crystal; space group; system; method; remark; result
a-SiO2 with 4.1 surface OH sites per nm²; -; band of the Mo-O stretch of O bonded to Mo (one mode per cell) at the reacting site after the step O-H* + O-MoOCl3* → (O)2MoOCl2* + HCl (earlier: MoOCl4 binds at O-H and loses Cl as HCl), 1.5 nm² cell; r2SCAN+rVV10; "such values missed their lab check in r2SCAN+rVV10; one small patch, and a learned potential made the glass; the product may have lower forms"; "harmonic wavenumber 1062 cm-1; harmonic wavenumber with D in place of H 1063 cm-1"
uncovered (0001) face of ruthenium; -; "band of the rock of CH3 bonded to two Ru (the lower in wavenumber of 2 such; one mode per cell) at the reacting site after the step AlMe3 → AlMe2* + Me*, 1.0 nm² cell"; rev-vdW-DF2; "such values missed their lab check in r2SCAN+rVV10; the product may have lower forms"; harmonic wavenumber 625 cm-1
4H-silicon carbide; -; boron atom occupying a carbon lattice site paired with a boron atom occupying a silicon lattice site, 4H polytype, charge -1, Cs symmetry, local vibrational mode: the only one, mainly a stretch of C-B, in a phonon gap; RPBE at r2SCAN's lattice; its lab check passed, but had no case like this; harmonic wavenumber 713 cm-1
β-Si3N4(0001) covered with NH2 (6.0 nm⁻²) and NH (6.0 nm⁻²); -; "band of the rock of CH3 bonded to C (mixed with the rock of CH2 bonded to C and N; the lower in wavenumber of 2 such; one mode per cell) at the reacting site before the step N-Hf(NH2)(NEtMe)2* + NH3 → N-Hf(NH2)2(NEtMe)* + HNEtMe (earlier: Hf(NEtMe)4 binds at N-H and loses NEtMe as HNEtMe, then NH3 replaces the grafted group's NEtMe with NH2, releasing HNEtMe), 1.5 nm² cell"; PBEsol; such values missed their lab check in r2SCAN+rVV10; harmonic wavenumber 764 cm-1
hexagonal lanthanum oxide; P-3m1; oxygen vacancy paired with hydrogen at an interstitial site, charge +1, at a 6-fold site of O, D3d symmetry, local vibrational mode: the 2nd highest of 2, 2-fold degenerate; RPBE at r2SCAN's lattice; the H fills the vacancy; harmonic wavenumber (70-site cell, one k-point) 716 cm-1
Si(111)–OH at 100% coverage of the Si atop sites; -; "band of the Si-O stretch of O bonded to Hf and Si (mixed with the bend of OH bonded to Si; one mode per cell) at the reacting site after the step O-H* + HfCl4 → O-HfCl3* + HCl, 1.2 nm² cell"; PBEsol; "an idealized termination; the product may have lower forms"; harmonic wavenumber 913 cm-1
bare Mo(110); -; "band of the in-plane vibration of H bonded to three Mo (the 2nd highest in wavenumber of 3 such; 3 modes per cell) at the reacting site after the step SiH2* → SiH* + H* (earlier: SiH4 dissociates at its bond to H, then the fragment gives H to the face), 1.1 nm² cell"; PBEsol; "such values missed their lab check in r2SCAN+rVV10; the product may have lower forms"; harmonic wavenumber (intensity-weighted mean) 846 cm-1
zinc-blende SiGe; F-43m; C on Si's site next to interstitial H, an ordered alloy, charge 0, C3v symmetry, local vibrational mode: the 3rd highest of 4, 2-fold degenerate; PBEsol at r2SCAN's lattice; -; harmonic wavenumber (64-site cell, one k-point) 558 cm-1
bare Rh(111); -; "band of the in-plane vibration of H bonded to three Rh (the lower in wavenumber of 2 such; one mode per cell) at the reacting site after the step SiH2Cl* → SiH2* + Cl* (earlier: SiH2Cl2 dissociates at its bond to Cl), 1.0 nm² cell"; r2SCAN+rVV10; "such values missed their lab check in r2SCAN+rVV10; the product may have lower forms"; "harmonic wavenumber 569 cm-1; harmonic wavenumber with D in place of H 405 cm-1"
a-InGaZnO4 with 6.9 surface OH sites per nm²; -; band of the O-H stretch of weakly hydrogen-bonded OH bonded to Ga (one mode per cell) at the reacting site before the step O-H* + SiMe3(NMe2) → O-SiMe3* + HNMe2, 1.2 nm² cell; rev-vdW-DF2; "such values missed their lab check in r2SCAN+rVV10; one small patch, and a learned potential made the glass"; harmonic wavenumber 3661 cm-1
hydroxylated m-HfO2(-111) (2.3 terminal OH and 2.3 μ-OH per nm²); -; band of the O-H stretch of OH bonded to Hf (one mode per cell) at the reacting site before the step O-H* + Si(nPr)Cl3 → O-Si(nPr)Cl2* + HCl, 1.3 nm² cell; rev-vdW-DF2; such values missed their lab check in r2SCAN+rVV10; harmonic wavenumber 3684 cm-1
uncovered (111) face of iridium; -; band of the symmetric Mo-O stretch of O bonded to Ir and Mo (one mode per cell) at the reacting site after the step MoO2Cl2 → MoO2Cl* + Cl*, 1.0 nm² cell; rev-vdW-DF2; "such values missed their lab check in r2SCAN+rVV10; the product may have lower forms"; harmonic wavenumber 787 cm-1